We ran r2SCAN meta-GGA on Sr2C12HF (space group P-6m2) and found that its ΔEf is -0.5 eV atom⁻¹.
When Cs5OsTa4OF29 (space group P1, no. 1) is calculated with r2SCAN+rVV10, the average volume per atom is 17 A^3/atom.